1. gas-phase dissociation Zr(OMe)4(NH3) → Zr(OMe)4 + NH3: B2GP-PLYP-D3(BJ)//ωB97X-D3(BJ) (remark: not checked against measurements) energy required to break the bond at T = 0 K 0.54 eV